Simulation summary

compound, symmetry, case, theory, remark, workfunction [eV]
Hf4Ru3Ir, -, "(100) film, about 11 Å thick ({110} on the underlying cubic axes), with Co for the outermost Ru", r2SCAN, -, 4.22
BaAgSb, "I41md, no. 109", "(100) slab, 7.1-Å-thick slab", GAM, -, 3.33
RuRh3, -, "film with its surfaces parallel to the (100) planes, film thickness ~8 Å", v2-sregTM, -, 5.18
WIrCo2, -, "(010) film, about 9 Å thick ({10-10} on the underlying hexagonal axes)", r2SCAN, doubtful, 4.95
TiMo3, -, "film with its surfaces parallel to the (010) planes, ~9 Å thick ({110} of the parent cubic lattice), outermost Ti replaced by Al", PBEsol, -, 4.66
Ti5ZnSb2, "I4/mcm, no. 140", "(101) slab, 11.4-Å-thick slab", r2SCAN+SOC, -, 3.76
IrRhPd, "P-3m1, no. 164", "(10-10) slab, 9.4-Å-thick slab", r2SCAN+SOC, -, 5.07
TaW2Mo, Imm2, "(010) surface, 4.5 Å film", vdW-DF3-opt1, -, 4.69